First-principles data

When the (001) facet of RhPt2Bi4 (C2/m) (film thickness 12.1 Å) is calculated with r²SCAN+D3(BJ)-ATM, the workfunction is 4.25 eV.